Q: What does r2SCAN on HSE06 geometries give for silicon substituting for boron (Si$_{B}$) in cubic boron nitride (charge 0, spin 1/2, about C3v symmetry, nucleus: B with 4 N at 1.54 to 1.57 Å, 2.61 Å from the atom with the most spin, mean of 6 alike) (remark: this charge is never the stable one; the cell is far too small for this state; in a test radical the isotropic part was over 25% off the all-electron value)?
A: The isotropic ¹¹B hyperfine coupling a is 1.06 MHz and the axial ¹¹B hyperfine coupling b (A∥ = a + 2b) is 0.67 MHz.